Calculated properties

baddeleyite-type HfO₂, N_O–F_O, charge +1, spin 1/2, on the O site with 3 Hf at a mean 2.08 Å and the O site with 3 Hf at a mean 2.08 Å, about C1 symmetry, nucleus: O with 3 Hf at 2.04 to 2.14 Å, 2.87 Å from the atom with the most spin; r2SCAN on HSE06 geometries (remark: this charge is never the stable one); quadrupole coupling eQVzz/h of ¹⁷O: -0.66 MHz; net spin on the atom (in its Voronoi cell): 0.032 electrons
CH₂C(O)CHC(O)O* → CH₂C(O)CHCO* + O* on Cu(111); r2SCAN+rVV10//rev-vdW-DF2 (remark: not checked against measurements); reaction energy (each species adsorbed separately): 1.20 eV
bare W(110) versus amorphous Si3N4 with 4.3 NH2 and 4.3 NH per nm², initial uptake of dichlorobis(cyclopentadienyl)hafnium with no inhibitor, precursor at 10 Pa; transition-state theory on optB88-vdW//r2SCAN+rVV10 (no better than guessing on published processes) (remark: r2SCAN+rVV10 missed its lab check on sticking probabilities; first steps on ideal surfaces, not a film's selectivity; one patch of a glass that a learned potential made; the reference surface relaxed to a lower form; the slab has a lower form; this approach missed its lab check on selectivity; uptake on W(110) may be too high); log10 of the uptake rate on W(110) over that on Si3N4 (150 °C): 6.1; log10 of the uptake rate on W(110) over that on Si3N4 (250 °C): 5.6; log10 of the uptake rate on W(110) over that on Si3N4 (350 °C): 5.6
amorphous Si₃N₄, surface groups: 4.3 NH₂/nm² + 4.3 NH/nm², HfCl4 adsorbed on a full inhibitor layer of benzenethiol (bound by PhSH + NH2* → C6H5S* + NH3; 3.4 per nm²), 1.16 nm² cell; r2SCAN+rVV10 (remark: not checked against measurements; one patch of a glass that a learned potential made; the slab has a lower form); molecular adsorption energy (negative if bound): -0.46 eV
a-Al₂O₃ with an OH site density of 7.2 sites/nm², reaction [C2H3O2]* + MoOCl4 → Cl* + [C2H3O2]MoOCl3* at a full inhibitor layer of acetic acid (bound by AcOH + OH* → C2H3O2* + H2O; 5.4 per nm²), 1.11 nm² cell; r2SCAN+rVV10 (remark: not checked against measurements; one patch of a glass that a learned potential made; other bonds change too; the reference layer relaxed to a lower form; the slab has a lower form); reaction energy (from the separated reactants to the adsorbed products): 0.36 eV
anatase TiO2 with 1 Be for Ti and 1 O vacancy in 8 formula units, lowest arrangement found, stress-free, space group P1, the ideal anatase cell's axes a ≤ b; LDA (remark: not checked against measurements); lattice constant a: 3.676 Å; lattice constant b: 3.761 Å; lattice constant c: 9.485 Å; volume per formula unit: 32.75 Å³; largest deviation of a cell angle from 90°: 2.6 degrees
gaseous WCl2Br⁺, triplet, cation of: bromodichlorotungsten; ωB97X-D3(BJ) (remark: a ground state's spin is unsure); harmonic wavenumber (mode 1 of 6 in ascending order): 48 cm-1; harmonic wavenumber (mode 2 of 6 in ascending order): 59 cm-1; harmonic wavenumber (mode 3 of 6 in ascending order): 108 cm-1; harmonic wavenumber (mode 4 of 6 in ascending order): 331 cm-1; harmonic wavenumber (mode 5 of 6 in ascending order): 470 cm-1; harmonic wavenumber (mode 6 of 6 in ascending order): 477 cm-1
an isolated pair of neutral Li and O atoms, lowest electronic state found, relative to the separate atoms; scalar-relativistic Hartree-Fock (remark: not checked against measurements); interaction energy (0.25 Å apart): 399.0 eV; interaction energy (0.3 Å apart): 261.6 eV; interaction energy (0.35 Å apart): 177.5 eV; interaction energy (0.4 Å apart): 124.6 eV; interaction energy (0.45 Å apart): 90.35 eV; interaction energy (0.5 Å apart): 67.78 eV
aqueous cleavage of the Si-O bond of Si(OH)2(O⁻)-OSiH3 (a cluster model of SiO2 in an alkali) by F⁻, 3 further explicit waters, etchant at 1 mol/L, associative path; DLPNO-CCSD(T)/CBS//B3LYP-D4 plus ωB97M-V/SMD solvation (remark: this method missed its lab check; the change with temperature is unreliable; continuum solvation is poor at so high a charge); log10 of the Eyring rate per bond in s⁻¹ (80 °C, 1 mol/L of etchant): 1.5
an O vacancy near the interface of amorphous SiO2 on amorphous InGaZnO4 (model 2), 2.1 Å into the amorphous InGaZnO4 from interface 2, at a site bonded to 1 Ga + 2 In + 1 Zn, Fermi level at the VBM of amorphous InGaZnO4, against O2 molecules; r2SCAN (remark: one site in one model; not checked against measurements); formation energy (charge 0): 4.48 eV
clean RuAl(110) surface, Al atom (bonded to O and 2 C, and to 2 Ru of the surface) of intact adsorbed AlMe2(OiPr), coverage 1.00 per nm²; r2SCAN ΔSCF on r2SCAN+rVV10 geometries (remark: not checked against measurements; at best metastable, as a reacted form is lower); core-level Al 2p3/2 binding-energy shift (relative to Al bonded to O and 2 C in gaseous AlMe2(OiPr), after adding the adsorbate-free surface's work function): -1.98 eV; initial-state part of the Al 2p3/2 shift (relative to Al bonded to O and 2 C in gaseous AlMe2(OiPr), after adding the adsorbate-free surface's work function): 0.88 eV; final-state (screening) part of the Al 2p3/2 shift (relative to Al bonded to O and 2 C in gaseous AlMe2(OiPr), after adding the adsorbate-free surface's work function): -2.86 eV
Hf₀.₅Zr₀.₅O₂ (Pca2₁), (001) film at +2% biaxial strain, one quasi-random Hf16Zr16O64 cell; r2SCAN+rVV10; volume per cation site: 34.45 Å³; mean polar displacement of the anions from their fluorite sites: 0.265 Å; mean in-plane stress (positive if tensile): 8.5 GPa